PBEsol on HSE06 geometries gives the point defect Ti_Sn in cassiterite (tin(IV) oxide) (charge +1, spin 1/2, about C2v symmetry, nucleus: Sn with 6 O at 2.02 to 2.20 Å, 2.2 Å from the atom with the most spin, mean of 2 alike) (remark: the isotropic part lacks core polarization) a ¹¹⁹Sn isotropic hyperfine parameter of 137 MHz and an axial component b of the tin-119 hyperfine tensor (A∥ = A_iso + 2b) of 3.72 MHz.